DFT results

DFT-HSE06 gives the (100) surface of YTi2Rh2 [I4/mmm] (6.3 Å film) (remark: doubtful: it includes the strain energy of another functional's geometry) a specific surface energy of 1.74 J/m². DFT-HSE06 gives the (0 0 1) PtGeTe surface [No. 198] (6.3 Å thin film) (remark: doubtful: it includes the strain energy of another functional's geometry) a specific surface energy of 0.72 J/m². MACE-MPA-0 (machine-learned potential) gives the (001) surface of K3WS4 [I-43m] (11.4 Å film) a specific surface energy of 0.22 J/m². HISS predicts that the (11-20) surface of YNi4Ga2Al [R-3m] (4.0 Å film) (remark: doubtful: it includes the strain energy of another functional's geometry) has a specific surface energy of 1.71 J/m². DFT-HSE06 gives the (0 0 1) BaAgSbSe3 surface [No. 11] (9.0 Å thin film) (remark: doubtful: it includes the strain energy of another functional's geometry) a specific surface energy of 0.26 J/m². PET-MAD-S 1.6 (machine-learned potential) predicts that the (1 0 0) Nb5Mo4 surface [No. 139] (14.4 Å thin film) has a specific surface energy of 3.14 J/m². PET-OMat-S (machine-learned potential) predicts that the (11-20) surface of Cs4ZnAs2 [R-3m] (9.2 Å film) has a specific surface energy of 0.18 J/m². LDA (VWN) gives the (10-10) surface of Y3ZnAl2 [P-3m1] (4.4 Å film) (remark: doubtful: it includes the strain energy of another functional's geometry) a specific surface energy of 1.36 J/m².